Simulation summary

With DFT-r2SCAN, we obtain for an O atom (bonded to 1 In, 1 Ga and 1 Zn; to 1 In, 1 Ga and 2 Zn without the defect; 2.49 Å from the defect) at an O vacancy (charge +2; the missing O was bonded to 2 In and 1 Ga; nearest metals In at 2.4 Å, In at 2.5 Å, Ga at 2.9 Å, Ga at 3.0 Å and Zn at 3.1 Å) in underdense amorphous InGaZnO<sub>4</sub> of density 5.53 g/cm³ (remark: not checked against measurements; a learned potential made the glass; without the cell's charged background, about 0.2 eV higher per unit of positive charge; with the core hole its sign may differ) an initial-state O 1s binding-energy shift (relative to its element's mean in the defect-free film) of 0.18 eV and an initial-state O 1s binding-energy shift (relative to the same atom without the defect) of 0.00 eV.